Calculated properties

Be2SeS in P-4m2 / PBE+D3(BJ) (remark: doubtful: it includes the strain energy of another functional's geometry) / BeSe–BeS mixing energy (F4̄3m endmembers as reference) 13.46 meV atom⁻¹
Be4SeS3 in P-43m / PW91 (remark: doubtful: it includes the strain energy of another functional's geometry) / BeSe–BeS mixing energy (F4̄3m endmembers as reference) 12.32 meV atom⁻¹
cubic Be₄Se₃S in #215 / LDA / BeSe–BeS mixing energy (F4̄3m endmembers as reference) 10.20 meV atom⁻¹